Simulation summary

Sn2Nb2O7 in C2/m, Ga substitutional on Sn (Ga_{Sn}), 25% Ga doping | AK13 | net spin moment of the cell: 1 μB
Rh3Bi2S2 in R-3m | DFT-r2SCAN | density of states within about 0.4 eV of the Fermi level: 0.513 states/eV per atom
Ta3WS7Se in Cm, Sb substitutional on S (Sb_{S}) (site 2 of 7), on 1 of 21 sublattice sites | r²SCAN+D3(BJ) | lattice constant a: 5.698 Å | lattice constant b: 3.290 Å | lattice constant c: 24.95 Å | mean distance from the doped site to its 3 nearest neighbours: 2.980 Å | change in volume per atom: 0.683 %
Sr2Ti2Bi2OF2 in I4/mmm, (100) face, thickness t = 8.1 Å | r²SCAN+SOC | density of states within about 0.2 eV of the Fermi level: 0.404 states/eV per atom
Mg8Rh2Au in C2/m, (001) face, thickness t = 12.4 Å | DFT-r2SCAN | surface energy: 1.2 J/m²
NbNi7 in P-6m2, Al substituting for Ni (site 3 of 3), 1 in 21 | MACE-MPA-0 (machine-learned potential) | substitution energy: -1.0 eV
Hf2Ru6C in Fm-3m | MS1 | density of states within about 0.2 eV of the Fermi level: 0.810 states/eV per atom
BaPt2Zn4 in P42/mnm | MACE-MPA-0 (machine-learned potential) | elastic constant C44: 32.34 GPa | Poisson's ratio (Hill average): 0.357 | longitudinal speed of sound in a polycrystal: 3.282 km/s | transverse speed of sound in a polycrystal: 1.549 km/s | elastic Debye temperature: 194.0 K
Ta2GaC MAX phase in P63/mmc | vdW-DF3-opt1 | density of states within about 0.4 eV of the Fermi level: 0.360 states/eV per atom
NbMo2CrN2 in P4mm | DFT-HSE06 (remark: doubtful) | theoretical band gap: 0.0 eV
Sc3Ru3Ge2Si in P-62m, (10-10) face, thickness t = 17.9 Å | DFT-HSE06 (remark: doubtful: it includes the strain energy of another functional's geometry) | surface energy: 2.2 J/m²
scandium monosulfide (ScS) in P63/mmc, (11-20) face, thickness t = 7.2 Å | DFT-PBEsol | work function: 3.1 eV